Computed values

Formula, Space group, Case, Theory, Remark, Result
MoSiC2, P3m1, -, r2SCAN meta-GGA, -, electronic DOS in a window of about ±0.4 eV centered on the Fermi energy 0.320 states/eV per atom
trigonal HgCd₂SeTe₂, P3m1, -, Stillinger-Weber (force field), -, bulk modulus K 46 GPa
TaHfSe₄, -, "Cl incorporated on the Se sublattice (next to 1 Hf and 2 Ta) in a sheet, dopant: Cl, 12.5%", DFT (PBE), doubtful, E_vac − E_F 4.99 eV
h-scandium nitride, P6₃/mmc, "Sb incorporated on the N sublattice, 1 out of 16", DFT (PBE), -, ΔE_sub 7.31 eV